At the HSE06+D3 level, Zr$_2$HfS$_4$Se$_2$ (No. 8) shows a density of 4.975 g/cm³, a mean distance to the nearest neighbour of 2.565 Å, a lattice constant a of 6.376 Å, a lattice constant b of 11.05 Å, a lattice constant c of 6.133 Å and a β of the conventional cell of 90.02 °.

According to AM05, SiC (P3m1) (-1.5% uniaxial strain along [11-20]) has an energy relative to the unstrained cell of 3.502 meV/atom and a uniaxial stress, positive in tension of -7.243 GPa.

According to optB88-vdW, ordered Sn$_{0.25}$Si$_{0.75}$O$_2$ (No. 12) (lattice fixed to that of GeSi$_3$O$_8$) has a calculated smallest direct gap of 4.088 eV.

At the GGA-PBEsol level, Be$_2$MgTe$_3$ (No. 9) shows a long-wavelength refractive index (mean over directions) of 2.646.

According to r²SCAN, AlMgY$_2$ (No. 123) has a density of states within about 0.2 eV of the Fermi level of 0.556 states/eV per atom, a mean Fermi velocity of 3.504 10⁵ m/s, a Drude plasma energy (mean over directions) of 3.020 eV, a Drude plasma energy (in the basal plane) of 3.001 eV, a Drude plasma energy (along c) of 3.057 eV and a resistivity times mean free path, ρλ (mean over directions) of 24.47 10⁻¹⁶ Ω m².

According to MACE-MPA-0 (machine-learned potential), HfSiCSn (No. 156) (lattice fixed to that of GeSiCSn) has a lowest optical phonon at the zone centre (negative if imaginary) of 68.84 cm⁻¹.

At the GW (G0W0 from r2SCAN) level, Hf$_2$BiNaO$_6$ (No. 44) (+2% strain along [001], no Poisson relaxation) shows a calculated band gap of 4.4 eV.

According to GW (G0W0 from HSE06), AgCNS (No. 58) has a calculated smallest direct gap of 4.234 eV.

At the vdW-DF-cx level, MgCa$_2$Ba (No. 123) shows a calculated band gap of 0.0 eV.

At the GGA-PBEsol level, K$_2$SiGeH$_6$ (No. 6) shows a hole mass (harmonic mean over directions) of 1.623 m_e, a shear modulus (Hill average) of 8.72 GPa, a Young's modulus (Hill average) of 21.52 GPa, a Poisson's ratio (Hill average) of 0.234 and a longitudinal speed of sound in a polycrystal of 3.576 km/s.

At the PET-OMat-S (machine-learned potential) level, Ga$_4$P$_2$AsSb (No. 156) shows a lowest optical phonon at the zone centre (negative if imaginary) of 38.45 cm⁻¹, a mean lattice thermal conductivity at 300 K of 14.22 W/(m K), a lattice thermal conductivity across the c axis at 300 K of 16.42 W/(m K), a lattice thermal conductivity along the c axis at 300 K of 9.812 W/(m K) and a mean lattice thermal conductivity at 300 K with a single isotope of each element of 14.49 W/(m K).

According to r²SCAN, Hg$_3$Pb$_3$SeTe$_5$ (No. 25) (lattice fixed to that of Cd$_3$Hg$_3$SeTe$_5$) has a mean distance to the nearest neighbour of 2.767 Å and a mean distance from the Pb site to its 4 nearest neighbours of 2.943 Å.

At the r²SCAN level, GeSn9 (R3m) (remark: without LO-TO splitting) shows a top optical phonon of 216 cm-1.

At the GGA-PBEsol level, Zn$_4$O$_3$S (No. 121) (remark: without LO-TO splitting) shows a top optical phonon of 488 cm-1.

At the GGA-PBEsol level, Al$_7$P$_2$As$_3$Sb$_2$ (No. 160) (remark: without LO-TO splitting) shows a top optical phonon of 435 cm-1.

At the r²SCAN level, Ir$_2$HfSc$_2$ (No. 164) shows a phonon-limited resistivity at 300 K of 16 μΩ cm.

According to r²SCAN, ZnCdSSe (No. 25) (-1.2% (001) biaxial strain) has a lattice constant a of 3.981 Å, a lattice constant b of 4.030 Å, a lattice constant c of 5.920 Å, a density of 5.050 g/cm³, a mean distance to the nearest neighbour of 2.428 Å and a shortest distance from Se to its first shell of neighbours of 2.450 Å.

According to MACE-MPA-0+D3(BJ) (machine-learned potential), orthorhombic Sb$_2$Se$_3$ (under uniaxial strain of +2% in the [001] direction) has an energy relative to the unstrained cell of 1.178 meV/atom and a uniaxial stress, positive in tension of 0.680 GPa.

Measurements on unstrained Ga2O3 (α (corundum), R-3c) find a smallest direct gap of 5.3 eV. According to RS-DDH, α-Ga2O3 (R-3c) (+1.5% uniaxial strain along [1-100]) has a calculated smallest direct gap of 5.485 eV.

At the r²SCAN level, Ti2WNi (Fm-3m) (+1.5% uniaxial strain along [001], other dimensions held) shows a lowest optical phonon at the zone centre (negative if imaginary) of 184.6 cm⁻¹.

According to r²SCAN, SnCd$_5$S$_4$Te$_2$ (No. 156) has a mean electron mass of 0.21 m_e.

At the PET-MAD-S 1.6+D3(BJ) (machine-learned potential) level, GaInO$_3$ (No. 36) (remark: without LO-TO splitting) shows a top optical phonon of 724 cm-1.

According to GGA-PBEsol, LuKSe$_2$ (No. 164) (+2% (10$\bar{1}$0) biaxial strain) has a lowest optical phonon at the zone centre (negative if imaginary) of 71.31 cm⁻¹, a mean electronic relative permittivity of 5.665 and a long-wavelength refractive index (mean over directions) of 2.380.

At the GGA-PBEsol level, AuSr$_2$Si (No. 38) shows a lowest optical phonon at the zone centre (negative if imaginary) of 61.67 cm⁻¹, an electron-phonon coupling constant λ of 0.297 and an electrons' mean free path at 300 K of 6.944 nm.